{"formula": "vacuum-separated HfO₂ (010) slab containing 4 cation planes and constructed from the non-centrosymmetric orthorhombic structure (space group Pca2_1)", "case": "polar axis c, in-plane lattice relaxed, with areas as cut, bare", "xc": "PBEsol on r²SCAN+rVV10 geometries", "remark": "not checked against measurements", "surface formation energy (mean of both faces) [J/m^2]": 1.87, "energy with respect to the bulk monoclinic (P21/c) phase [meV per cation]": 829.8, "polymorph energy of the bulk from which the slab was cut, measured from the monoclinic (P21/c) bulk [meV per cation]": 60.0, "magnitude of the vacuum-level offset between the two faces [eV]": 0.00}
{"formula": "a free-standing (011) film of 8 cation layers cut from monoclinic (P21/c) ZrO2", "case": "in-plane lattice relaxed, with areas as cut, bare", "xc": "HSE06 on r²SCAN+rVV10 geometries", "remark": "not checked against measurements", "surface formation energy (mean of both faces) [J/m^2]": 1.47, "energy with respect to the bulk monoclinic (P21/c) phase [meV per cation]": 434.3, "magnitude of the vacuum-level offset between the two faces [eV]": 0.00}
{"formula": "vacuum-separated Hf₀.₅Zr₀.₅O₂ (101) slab containing 8 cation planes and constructed from the non-centrosymmetric orthorhombic structure (space group Pca2_1)", "case": "polar axis c, Hf and Zr in alternate planes, with 1 × (F⁻ added on the positive face and O replaced by F on the negative face) per 37 Å² cell", "xc": "PBEsol on r²SCAN+rVV10 geometries", "remark": "not checked against measurements", "surface formation energy (mean of both faces, relative to the crystal and free HF and H2O at 0 K) [J/m^2]": 1.00, "E_rel w.r.t. bulk monoclinic P21/c, HF(g) and H₂O(g) at 0 K [meV per cation]": 341.8, "polymorph energy of the bulk from which the slab was cut, measured from the monoclinic (P21/c) bulk [meV per cation]": 55.2, "total-energy change from the pristine slab per charge pair introduced at the surfaces, with HF as reactant and H₂O as product (negative = exothermic) [eV]": -3.831, "E_vac(P+ face) − E_vac(P− face) [eV]": -0.50}